Q: What does LAK on r2SCAN geometries give for an O atom (bonded to 3 In and 1 Ga; 3.08 Å from the defect) at interstitial H (charge -1; as H on metal; nearest metals Zn at 1.7 Å, Ga at 1.9 Å, In at 3.0 Å, In at 3.3 Å and Zn at 3.4 Å) in amorphous InGaZnO4 (remark: such values missed their lab check; a learned potential made the glass; usually not the lowest form at this charge; the sign means little, as η is near 1)?
A: The quadrupole coupling C_Q of ¹⁷O is 2.61 MHz.

Q: What does DFT-r2SCAN give for a Ga atom (neighbours O at 1.87, 1.91 and 1.92 Å; H at 1.62 Å; nearest metal Zn at 2.88 Å; 1.62 Å from the defect) at an O vacancy holding one H (charge +1; as H on metal; the missing O was bonded to 1 Ga and 3 Zn; nearest metals Ga at 1.7 Å, Zn at 2.1 Å, Zn at 2.1 Å, Zn at 2.3 Å and Ga at 3.0 Å) in a-In–Ga–Zn–O with cation ratio In:Ga:Zn = 1:3:2 (remark: such values missed their lab check; a learned potential made the glass)?
A: The quadrupole coupling C_Q of ⁷¹Ga is -9.7 MHz and the field-gradient asymmetry η is 0.80.